First-principles data

Compound & Space group & Case & Theory & Remark & Result \\
\hline
hexagonal GaN & - & B$_\text{Ga}$-N$_\text{i}$ pair, charge +1, spin 1, about Cs symmetry, nucleus: Ga with 4 N at 1.96 to 2.03 Å, 3.37 Å from the atom with the most spin & HSE06 & - & e²qQ/h for ⁶⁹Ga -9.69 MHz; quadrupolar asymmetry parameter η$_{Q}$ 0.73; net unpaired spin inside the atomic Voronoi polyhedron 0.003 electrons; s contribution to the site's PAW-sphere spin magnetisation -0.001 electrons; PAW-sphere p spin population of the atom -0.001 electrons; integrated d spin density inside the atomic PAW sphere 0.002 electrons \\
β-Ga2O3 & C2/m & Al on Ga's site next to interstitial O, charge -1, spin 1/2, on the Ga site with 6 O at a mean 2.00 Å, about C1 symmetry, nucleus: Ga with 6 O at 1.93 to 2.19 Å, 2.49 Å from the atom with the most spin & r2SCAN on HSE06 geometries & this charge is never the stable one & e²qQ/h for ⁶⁹Ga 23.0 MHz; net unpaired spin inside the atomic Voronoi polyhedron -0.005 electrons \\